We ran r2SCAN+rVV10 on the reaction As-As + H2 → As-H + H-As of one molecule with one As-As bond in amorphous-phase As2Se3 (at one 2.54 Å bond picked as typical, with the attacked As bonded to 2 Se and 1 As, and the leaving As to 2 Se and 1 As at angles of 86° and 96° to the bond, with the molecule beside it, before it reacts) (remark: a learned potential made the glass) and found that its Bader charge on the attacked As atom is 0.35 e, its leaving As Bader charge is 0.37 e, its q_Bader(attacking H of the molecule) is -0.04 e and its Bader charge on the transferred H atom is 0.01 e.